Simulation summary

rhombohedral CdPbSeTe (R3m) was studied in LDA (remark: without LO-TO splitting), where its highest-frequency Γ mode without LO–TO splitting equals 135 cm^-1.

Pt2GeSi (Pmc21) was studied in PET-OMat-S (machine-learned potential) (remark: without LO-TO splitting), where its highest-frequency Γ mode without LO–TO splitting equals 369 cm^-1.

Within PET-OMAD-S (machine-learned potential), trigonal ordered Ba0.5Sr0.5Ga1.5Al0.5 (P3m1) (remark: without LO-TO splitting) is found to have a highest-frequency Γ mode without LO–TO splitting of 286 cm^-1.

Within PBE, WTiSi2 (P-6m2) (remark: without LO-TO splitting) is found to have a highest-frequency Γ mode without LO–TO splitting of 414 cm^-1.

trigonal CrMnSe2 (P-3m1) was studied in PET-OMat-S (machine-learned potential) (remark: not the ground state; without LO-TO splitting), where its highest-frequency Γ mode without LO–TO splitting equals 213 cm^-1.

orthorhombic ordered Hf0.5Ti0.5Si2 (F222) was studied in PET-OMat-S (machine-learned potential) (remark: without LO-TO splitting), where its highest-frequency Γ mode without LO–TO splitting equals 384 cm^-1.

Within PET-OMat-S (machine-learned potential), tetragonal CoHfNiSi2 (I-4m2) (remark: without LO-TO splitting) is found to have a highest-frequency Γ mode without LO–TO splitting of 508 cm^-1.

Within MEAM (force field), orthorhombic Ni3Pd (Pmmn) (remark: without LO-TO splitting) is found to have a highest-frequency Γ mode without LO–TO splitting of 267 cm^-1.

Within MACE-MPA-0 (machine-learned potential), tetragonal Pb3STe2 (I4/mmm) (remark: without LO-TO splitting) is found to have a highest-frequency Γ mode without LO–TO splitting of 187 cm^-1.

Within MACE-MPA-0+D3(BJ) (machine-learned potential), monoclinic Hf2S2Se4Zr (Cm) (remark: without LO-TO splitting) is found to have a highest-frequency Γ mode without LO–TO splitting of 299 cm^-1.

In3PAsSb (Imm2) was studied in PBE (remark: without LO-TO splitting), where its highest-frequency Γ mode without LO–TO splitting equals 272 cm^-1.

Within PBE+D3, orthorhombic CGe3Si2 (Imm2) (remark: without LO-TO splitting) is found to have a highest-frequency Γ mode without LO–TO splitting of 539 cm^-1.

orthorhombic ordered Sc0.8In0.2N (Immm) was studied in SevenNet-0+D3(BJ) (machine-learned potential) (remark: without LO-TO splitting), where its highest-frequency Γ mode without LO–TO splitting equals 604 cm^-1.

ZrTiSiGe (P21/m) was studied in PET-MAD-S 1.6 (machine-learned potential) (remark: without LO-TO splitting), where its highest-frequency Γ mode without LO–TO splitting equals 406 cm^-1.

Within MACE-MPA-0 (machine-learned potential), orthorhombic Al2TaTi (Pmmm) (remark: without LO-TO splitting) is found to have a highest-frequency Γ mode without LO–TO splitting of 297 cm^-1.

FeCo2Pd2 (C2/m) was studied in PET-OMat-S (machine-learned potential) (remark: without LO-TO splitting), where its highest-frequency Γ mode without LO–TO splitting equals 254 cm^-1.